In$_2$Sb [P6$_3$/mmc] | PBEsol | volume: 26.2 Å³ per atom
Ti$_3$MoRu$_2$ [P4/mmm], at the lattice parameters of Zr$_3$MoRu$_2$ | r2SCAN | lowest optical phonon at the zone centre (negative if imaginary): 79.11 cm⁻¹
CoPb$_2$I$_6$ [C2/m] | r2SCAN+rVV10 (remark: doubtful) | mean electron mass: 5.66 electron masses
CsNdS$_2$ [P6$_3$/mmc], at a pressure of 3 GPa | PET-OMat-S (machine-learned potential) | volume: 29.5 Å³ per atom